Calculated properties

single Mo adatom on the Cu(111) surface whose outermost layer is one-quarter Pd
functional: RPBE
remark: the same calculation in r2SCAN+rVV10 missed its lab check on metal adatoms; the added element's arrangement is assumed
adatom adsorption energy, E_ads = E(slab+atom) − E(slab) − E(atom): -2.048 eV

gas-phase fragmentation of Ga(NCO) into atomic gallium and NCO
functional: r²SCAN-D4//ωB97X-D3(BJ)
remark: not checked against measurements
0 K bond dissociation energy: 4.57 eV

hexagonal La2O3 (P-3m1), interstitial H, charge 0, spin 1/2, about D3d symmetry, nucleus: H with 6 O at 2.47 Å and 6 La at 2.74 to 2.75 Å, part of the defect and with the most spin
functional: r²SCAN on HSE06 geometries
remark: this charge is never the stable one
A_iso(¹H): 1136 MHz
¹H anisotropic hyperfine constant b (A∥ = a + 2b): 2.43 MHz
N↑ − N↓ in the atom's Voronoi cell: 0.618 electrons

single gas-phase pair of neutral Sb and W atoms, μ < 0 if W is δ−, lowest-energy electronic solution found
functional: scalar-relativistic r²SCAN
dipole moment μ at an interatomic distance of 1.5 Å: -0.45 D
dipole moment μ at an interatomic distance of 1.6 Å: 0.17 D
dipole moment μ at an interatomic distance of 1.8 Å: 1.69 D
dipole moment μ at an interatomic distance of 2 Å: 2.44 D
dipole moment μ at an interatomic distance of 2.2 Å: 2.87 D
dipole moment μ at an interatomic distance of 2.4 Å: 3.04 D

reaction NiCp(NO)(g) + 3 H2(g) → Ni(s) + CpH(g) + NH3(g) + H2O(g)
functional: r²SCAN+rVV10//rev-vdW-DF2
remark: this method missed its lab check, putting depositions too far uphill
ΔE_el for the reaction: -3.63 eV
reaction free energy at 200 °C with each gas at 1 bar: -2.75 eV
reaction free energy at 300 °C with each gas at 1 bar: -2.67 eV
reaction free energy at 400 °C with each gas at 1 bar: -2.59 eV

the reaction Ru(cymene)* + O* → Ru(cyclo[C(C(CH3)2)CHCHC(CH3)CHCH])* + OH* on Ru(10-11), cymene: p-cymene
functional: harmonic transition-state theory on optB88-vdW//rev-vdW-DF2
remark: the same calculation in rev-vdW-DF2 missed its lab check on barriers; the barrier may be too low, as DFT didn't follow the whole path
log10 k_fwd (s⁻¹ per site, unit coverages) at 200 °C: -1.1
log10 k_fwd (s⁻¹ per site, unit coverages) at 300 °C: 1.5
log10 k_fwd (s⁻¹ per site, unit coverages) at 400 °C: 3.3
log10 of the reverse rate constant in s⁻¹ at 300 °C, per site at unit coverages: 2.0

amorphous-phase Nb2O5, one He atom, site of lowest insertion energy in one supercell, nearest atom of the unperturbed glass 2.78 Å from its center, tightest contact He–O 2.81 Å, thermal motion neglected
functional: r²SCAN+rVV10
remark: a learned potential made the glass
maximum guest harmonic frequency in the frozen-host approximation: 200 1/cm
2nd highest harmonic vibrational wavenumber of the guest in the rigid glass: 140 1/cm
3rd largest harmonic wavenumber of the guest species with the host immobilized: 110 1/cm

hexagonal Hf6NiSb2 (P-62m, #189), r2SCAN-relaxed structure
functional: PBEsol
Sharvin conductance per unit area through the (0001) plane: 0.758 ×10¹⁵ S/m²
Sharvin conductance per unit area through the (10-10) plane: 0.166 ×10¹⁵ S/m²
Sharvin conductance per unit area through the (11-20) plane: 0.165 ×10¹⁵ S/m²
Sharvin conductance per unit area through the (10-11) plane: 0.673 ×10¹⁵ S/m²

bare, distorted (100) surface of cubic TaN, surface Ta atom (bonded to 5 N, and to C of the adsorbate; 0.6 Å below the adsorbate-free surface's top heavy atom; one of 2 alike) beside intact adsorbed acetylacetone (enol), 0.65 nm⁻² coverage
functional: r²SCAN ΔSCF on r²SCAN+rVV10 geometries
remark: its lab check passed, but had no case like this; the thin slab distorts; the surface is metastable, as it has a lower form; the slab is probably too thin, so it may be 0.4 eV off; its calibration, in a metal, may not carry over; at best metastable, as a reacted form is lower
Ta 4f7/2 core-level binding energy (CLBE, Fermi-level reference, aligned to one measured peak): 23.82 eV

bare (001)-oriented C54 TiSi2 compared to amorphous SiO2 having 4.1 OH sites per square nanometer, initial uptake of bis(acetylacetonato)dicarbonylruthenium with no inhibitor, partial pressure of the precursor: 10 Pa
functional: transition-state theory on r²SCAN+rVV10 (no better than guessing on published processes)
remark: this method missed its lab check on sticking probabilities; first steps on ideal surfaces, not a film's selectivity; one patch of a glass that a learned potential made; the limits are for a further step that takes 1 s or no time; the slab has a lower form; this approach missed its lab check on selectivity; uptake on SiO2 is rough; uptake on TiSi2(001) may be too high
lower limit of log10(uptake rate on TiSi2(001) / uptake rate on SiO2) at 150 °C: 5.9
upper limit of log10 of the uptake rate on TiSi2(001) over that on SiO2 at 150 °C: 11.0

reaction Cu(acac)2(g) + 4 AlH3(N(CH3)3)(g) → CuAl2(s) + 2 AlH2(acac)(g) + 4 N(CH3)3(g) + 4 H2(g), acac: acetylacetonate
functional: rev-vdW-DF2
remark: this method missed its lab check, putting depositions too far uphill
ΔE_el for the reaction: -3.82 eV
reaction free energy at 200 °C with each gas at 1 bar: -7.05 eV
reaction free energy at 300 °C with each gas at 1 bar: -7.67 eV
reaction free energy at 400 °C with each gas at 1 bar: -8.29 eV

amorphous Si3N4 with 4.3 NH2 and 4.3 NH per nm², MoO2Cl2 adsorbed on a full inhibitor layer of benzoic acid (bound by PhCOOH + NH2* → C7H5O2* + NH3; 4.3 per nm²), less one molecule per cell,, 1.16 nm² cell
functional: transition-state theory on optB88-vdW//r²SCAN+rVV10
remark: not checked against measurements; one patch of a glass that a learned potential made; the slab has a lower form; with estimated vibrations
Arrhenius activation energy for molecular desorption (400 °C): 0.62 eV
log10[k_des,mol (s⁻¹)] at 250 °C: 10.4
log10[k_des,mol (s⁻¹)] at 400 °C: 11.8
log10[k_des,mol (s⁻¹)] at 550 °C: 12.6

low-density amorphous InGaZnO4 (5.24 g/cm³), O atom (bonded to 1 In, 1 Ga and 2 Zn at 1.88 to 2.48 Å), quenched, defect-free, sample ID 6
functional: LAK on r²SCAN geometries
remark: such values missed their lab check; a learned potential made the glass; the sign means little, as η is near 1
¹⁷O C_Q: 3.31 MHz

reaction Ta(N(CH3)2)2* → Ta(N(CH3)2)* + N(CH3)2* on Al-terminated Al3Ta(110)
functional: r²SCAN+rVV10//rev-vdW-DF2
remark: the same calculation in rev-vdW-DF2 missed its lab check
E_TS − E_IS, with the adsorbed reactant as initial state: 1.22 eV

Ir(acac)3-based thermal ALD of iridium on iridium (111) with N2O as the reactant gas, doses: 10 Pa for 2 s then 100 Pa for 10 s, with 5 s purges, acac: acetylacetonate
functional: a mean-field microkinetic model on r²SCAN+rVV10//rev-vdW-DF2 (worse than guessing on published processes)
remark: this model missed its lab check; the model has no sink for the precursor's carbon, so any that stays limits growth
T_min of the ALD window (scan range 50–400 °C): 300 °C

H-covered Si0.5Ge0.5(100) surface (2×1, 1 H on each dimer atom), etch step (*Si)SiF3 + HF(g) → *SiH + SiF4(g) (HF breaking the last Si-Si back bond; once the site has reacted with 2 HF), reactant geometry at the Si center: r(Si-F) = 1.58, 1.59, 1.59 Å, r(Si-Si) = 2.33 Å, the 2.33 Å bond dissociates, in-plane cell area 1.22 nm²
functional: HSE06-D3(BJ)//r²SCAN+rVV10
remark: r2SCAN+rVV10 missed its lab check on barriers; one random arrangement of the alloy
activation barrier relative to the adsorbed reactants: 1.59 eV
energy of the transition state with respect to the infinitely separated reactants: 1.37 eV

gas-phase reaction Hf(CH3O)(MeCp)2(CH3) + SiH3NHSiH3 → Hf(N(SiH3)2)(CH3O)(MeCp)2 + CH4, second reactant: a molecular model of an imide bridge; surface modeled: silicon nitride
functional: ωB97X-D3(BJ)
reacting Hf-C bond length in reactant 1: 2.27 angstrom
Mayer bond order of the reacting Hf-C bond in the first reactant: 1.07
Hirshfeld atomic charge on hafnium in reactant 1: 0.56 e
separation between the H and N atoms of the second reactant's reacting bond: 1.01 angstrom
Mayer's bond order for the reacting hydrogen-nitrogen bond in the second-listed reactant: 0.91

polar orthorhombic (Pca21) Hf0.5Zr0.5O2 with Sr on 9.38% of the cation sites and compensating vacancies on 4.69% of the O sites, stress-free, one quasi-random Zr15Hf14Sr3O61 cell
functional: r²SCAN+rVV10
remark: not checked against measurements
computed band gap E_g (counting any defect levels): 4.1 eV

Si3Ge (P-4m2) with Al on 2.08% of the Ge sites (2.5×10²⁰ cm⁻³), ordered alloy, periodic array of neutral dopants, at the undoped r2SCAN lattice, no spin-orbit coupling
functional: TASK on r²SCAN geometries
remark: not checked against measurements
zone-folding-corrected Fermi velocity ratio v_F(doped)/v_F(undoped band): 0.98
unfolded-band spectral weight at k_F: 95 %
Al-projected weight of the band at E_F: 1.3 %
Fermi-surface band character from the original atom on the dopant site, before substitution: 0.7 %

nitrogen substituting for oxygen in amorphous indium gallium oxide with In:Ga = 1:2, at an O site originally bonded to Ga at 1.79 Å, Ga at 1.83 Å, Fermi level at the conduction band minimum, against ½N2 and ½O2
functional: DD-PBE0
remark: a learned potential made the glass; not checked against measurements, and a related check on crystals missed; a single hole may be bound too weakly; one site in one model
energy of formation for charge state 0: 4.61 eV

Mg and Si co-doped wurtzite AlN (8.33% and 8.33% of cation sites, respectively), (0001) thin film under -2% biaxial strain, one quasirandom Al40Mg4Si4N48 supercell, monodomain state
functional: r²SCAN+rVV10
electronic (clamped-ion) part of the piezoelectric coefficient e33: -0.51 C/m²
internal-strain contribution to the piezoelectric constant e33: 1.65 C/m²
elastic constant C33 without internal-strain relaxation: 514 GPa

gaseous V(SiH3)3⁺, quartet, rearranged, cation of: tris(silyl)vanadium
functional: ωB97X-D3(BJ)
E_ZPE: 2.101 eV

the reaction AlCl2F* → AlCl2* + F* on Al/Ni-terminated NiAl(110)
functional: rev-vdW-DF2
remark: this method missed its lab check
E_TS − E_IS, with the adsorbed reactant as initial state: 0.67 eV
apparent activation energy relative to the gas-phase reactant: -1.11 eV

gas-phase dissociative ionization e⁻ + TiCpCl2 → TiCpCl + Cl⁺ + 2 e⁻
functional: r²SCAN-D4//ωB97X-D3(BJ)
remark: not checked against measurements
0 K thermochemical limit for the reaction: 17.62 eV